Calculated properties

formula	space group	theory	remark	result
BiInTe2	R-3m	a search for surface states (r2SCAN+rVV10, from the crystal's gap and with no slab)	with no slab calculated	calculated band gap of the surface at the semilocal level 0.00 eV
InNb3O9	P21	HSE06	-	calculated minimum direct band gap 4.38 eV
InGaBr4	P2/c	derived from a search for surface states (r2SCAN+rVV10)	may differ on a face or cut of like energy	semilocal E_g(surface)/E_g(bulk) 100 %
Zn3Ta2O8	C2/c	r2SCAN+rVV10	-	compression modulus 133 GPa